[r²SCAN+rVV10] cubic BN(110)/cubic Ag(110) stack (remark: this method missed its lab check): optical dielectric constant of the film along the surface normal = 4.48
[r²SCAN+rVV10] trigonal GeO2(10-10)/cubic Au(111) stack (remark: this method missed its lab check): optical dielectric constant of the film along the surface normal = 2.99
[r²SCAN+rVV10] orthorhombic Si2N2O(110)/cubic TaC(100) stack (remark: this method missed its lab check): optical dielectric constant of the film along the surface normal = 3.20
[r²SCAN+rVV10] orthorhombic YF3(010)/cubic Cu(110) stack (remark: this method missed its lab check): optical dielectric constant of the film along the surface normal = 2.59
[r²SCAN+rVV10] Pnma YF3(101) on Im-3m Fe(110) (remark: this method missed its lab check): optical dielectric constant of the film along the surface normal = 2.56